According to HSE06 ΔSCF on r2SCAN+rVV10 geometries, a surface Ga atom (bonded to 3 As, and to O of the adsorbate; 0.5 Å below the adsorbate-free surface's top heavy atom) beside intact adsorbed HCOOH on bare GaAs(110) (coverage 0.74 per nm²) (remark: its lab check passed, but had no case like this; its calibration, in a metal, may not carry over) has a core-level Ga 2p3/2 binding energy (from the vacuum level of the adsorbate-free surface, calibrated to one measured line) of 1122.06 eV. At the G0W0@ωB97X-D3(BJ)//ωB97X-D3(BJ) level, gaseous Ni(allyl)2 (name: bis(allyl)nickel) (remark: not checked against measurements) shows a binding energy of occupied level 7 (counted from the highest, with levels of like energy grouped) of 10.7 eV, a binding energy of occupied level 8 (counted from the highest, with levels of like energy grouped) of 12.1 eV, a binding energy of occupied level 9 (counted from the highest, with levels of like energy grouped) of 13.2 eV, a binding energy of occupied level 10 (counted from the highest, with levels of like energy grouped) of 13.4 eV, a binding energy of occupied level 11 (counted from the highest, with levels of like energy grouped) of 14.6 eV and a binding energy of occupied level 12 (counted from the highest, with levels of like energy grouped) of 16.1 eV. According to HSE06 hybrid DFT, F on N's site next to Ge on Ga's site in wurtzite GaN (P63mc) (in its lowest form at each charge) (remark: the pair may not be bound; not checked against measurements) has a transition level above the valence band top at a hydrostatic volume change of -1.5% (+3/+1) of 1.450 eV, a transition level above the valence band top at a hydrostatic volume change of +1.5% (+3/+1) of 1.505 eV, a transition level above the valence band top at -2% biaxial strain in the (001) plane (+3/+1) of 1.346 eV, a transition level above the valence band top at +2% biaxial strain in the (001) plane (+3/+1) of 1.433 eV, a transition level above the valence band top at -1% strain under uniaxial stress along [100] in the most favourable orientation (+3/+1) of 1.405 eV and a transition level above the valence band top at +1% strain under uniaxial stress along [100] in the most favourable orientation (+3/+1) of 1.449 eV. According to DD-PBE0, interstitial O in amorphous In-Ga-Zn oxide (In:Ga:Zn = 1:3:2) (remark: a learned potential made the glass; not checked against measurements; it may sooner change its charge at most sites; a lower hop is often missed) has a standard deviation over sites of the lowest single-hop barrier (charge 0, the O-O bond passes to another pair of O) of 0.23 eV. According to transition-state theory on r2SCAN+rVV10 with PBEsol's prefactor, the isolated Fe adatom on Rh(111) at an A step (square microfacet) (remark: this method missed its lab check on barriers; the slab's magnetism may be an artefact; the prefactor is assumed, and may be tenfold off) has a rate per path of descending the step by exchange (25 °C) of 120000 s⁻¹, a rate per path of descending the step by exchange (100 °C) of 3.7e+06 s⁻¹, a rate per path of descending the step by exchange (250 °C) of 1.8e+08 s⁻¹ and a rate per path of descending the step by exchange (400 °C) of 1.6e+09 s⁻¹. According to HSE06 hybrid DFT, Al on Si's site next to Si on N's site in beta-Si3N4 (P63/m) (charge +1, spin 1/2, on the N site with 3 Si at a mean 1.73 Å, about C1 symmetry, nucleus: Si with 3 N at 1.70 to 1.73 Å and 1 Si at 2.21 Å, 2.21 Å from the atom with the most spin) (remark: this charge is never the stable one) has a net spin on the atom (in its Voronoi cell) of 0.032 electrons, a net s spin on the atom (in its PAW sphere) of 0.004 electrons, a net p spin on the atom (in its PAW sphere) of 0.010 electrons and a net d spin on the atom (in its PAW sphere) of 0.004 electrons. At the RPBE//r2SCAN+rVV10 level, the reaction GeH3Cl(g) → GeH3* + Cl* (dissociative adsorption) at two neighbouring rebonded atoms at a step's foot (bare Si and bare Si) on otherwise H-covered Si(001)-(2×1) with SB steps (rebonded) (4.73 nm² cell) (remark: r2SCAN+rVV10 missed its lab check on barriers; a lower path may exist) shows an activation barrier (from the adsorbed state) of 0.13 eV, a transition-state energy (relative to the separated reactants) of 0.17 eV, a reverse barrier of 2.55 eV and an overall barrier (largest rise from any state to a later one) of 0.17 eV. According to PBEsol ΔSCF on r2SCAN+rVV10 geometries, an N atom (in C6H18HfN3; bonded to 2 C and Hf, and to Hf of the surface; one of 2 alike) of the adsorbed product of the step O-H* + HfCp(NMe2)3 → O-Hf(NMe2)3* + CpH on hydroxylated m-HfO2(-111) slab with 2.3 singly coordinated and 2.3 bridge-bonded OH groups per nm² of surface (coverage 0.76 per nm²) (remark: not checked against measurements; the product may have lower forms) has a core-level N 1s binding-energy shift (relative to N bonded to 2 C and Hf in gaseous HfCp(NMe2)3, a mean over 3 such atoms) of 0.15 eV. According to rev-vdW-DF2, Zn_Si in Ti5Si3(0001) (Si/Ti-terminated, site depth 5.1 Å) has a height of Zn above the clean surface's top atoms of -5.10 Å, a displacement of Zn from the lattice site of 0.03 Å, a distance from Zn to the nearest Ti of 2.59 Å, a distance from Zn to the nearest Si of 2.94 Å, a Bader charge of Zn of -1.25 e and a largest displacement of a host atom of 0.07 Å. At the HSE06 hybrid DFT level, Ti on La's site in hexagonal La2O3 (P-3m1) (charge 0, spin 1/2, about Cs symmetry, nucleus: O with 5 La at 2.45 to 2.80 Å, 3.35 Å from the atom with the most spin) shows a principal ¹⁷O hyperfine value (smallest in size) of -1.25 MHz, a principal ¹⁷O hyperfine value (middle in size) of -1.26 MHz, a principal ¹⁷O hyperfine value (largest in size) of -2.35 MHz and a core-polarization part of the isotropic ¹⁷O hyperfine coupling of 0.06 MHz. According to r2SCAN on r2SCAN+rVV10 geometries, a surface Al atom (bonded to 9 Al, and to O of the adsorbate; level with the adsorbate-free surface's top heavy atom; one of 2 alike) beside reacted NO (split into N (on Al) and O (on Al)) on adsorbate-free Al(111) (coverage 0.91 per nm²) (remark: other products may be lower) has a Bader charge of Al (ground state) of 0.64 e and a Bader charge of Al (with the core hole, counting its charge) of -0.56 e. At the PBEsol with a finer k-mesh on r2SCAN+rVV10 geometries level, a polar Pca2_1 ZrO2(001) slab between the (110) faces of two tungsten electrodes shorted together (8 cation planes thick, bcc W strained to fit the film, abrupt single-domain model, polarization counted from cubic fluorite, with 1/2 N added for each outermost cation at its top interface, polarized away from the top interface) (remark: the same calculation in HSE06 missed its lab check) shows an electron barrier (interface that the polarization points away from) of 1.22 eV, an electron barrier (interface that the polarization points toward) of 1.62 eV, a hole barrier (interface that the polarization points away from) of 2.64 eV and a hole barrier (interface that the polarization points toward) of 2.23 eV. According to RPBE//rev-vdW-DF2, Mo(CH3NCH2)(N(CH3)2) adsorbed on Si-terminated Mo3Si(110) precovered with 14.8 Si per nm² (1.35 nm² cell) (remark: the same calculation in rev-vdW-DF2 missed its lab check on clean surfaces; the surface itself rearranges; the layer has a lower arrangement that the search missed) has a formation energy (against Mo(s), CH4(g), NH3(g) and H2(g)) of 5.13 eV and a change in adsorption energy from the clean surface (positive if weaker) of 0.33 eV. At the HISS level, defect complex of an oxygen vacancy and an added hydrogen atom near the a-ZrO2/a-Al2O3 heterointerface (1.8 Å into the amorphous ZrO2 from interface 1) (remark: one site in one model; not checked against measurements) shows a binding energy (positive if bound) relative to a free H atom (charge +1 before and after) of 3.39 eV and a binding energy (positive if bound) relative to a free H atom (Fermi level at the CBM of amorphous ZrO2) of 2.82 eV. At the r2SCAN molecular dynamics level, the F knock-on in aluminum trifluoride (α-AlF3 structure, bonded to 2 Al, 176-atom cell at 0 K, kicked along [-0.81 -0.19 1 0.1], 79° from pointing at a bonded neighbour, on a line that passes 0.8 Å from the F atom 3.3 Å ahead, one trajectory after a recoil of 35.7 eV) shows a kinetic energy of the struck atom (at 30.11 fs) of 0.71 eV, a kinetic energy of the struck atom (at 44.79 fs) of 0.10 eV, a kinetic energy of the struck atom (at 69.43 fs) of 0.34 eV, a kinetic energy of the struck atom (at 103.52 fs) of 0.55 eV, a kinetic energy of the struck atom (at 151.46 fs) of 0.18 eV and a kinetic energy of the struck atom (at 229.11 fs) of 0.35 eV. At the r2SCAN+rVV10 level, the etch step (*Ge)(*GeH)2GeH + HBr(g) → (*GeH)2GeHBr + *GeH (HBr breaking the Ge-Ge back bond) on Ge(110) surface with each topmost Ge atom bonded to one H atom (1.36 nm² cell) (remark: not checked against measurements) shows an adsorption energy before reaction (negative if bound) of -0.15 eV and a reaction energy (from the separated reactants to the product) of -0.22 eV.